PBE+U predicts that VTi4Ba5O15 in Cmmm has a magnetic moment per atom of 0.0 μB/atom.
DFT-r2SCAN gives IrVNbHfO8 in Pmmm a magnetic moment per atom of 0.1 μB/atom.
LDA (VWN) predicts that Co4WTi in F-43m has a magnetic moment per atom of 0.1 μB/atom.
PBE+U gives Pd20Eu3Si6 in Fm-3m a magnetic moment per atom of 0.7 μB/atom.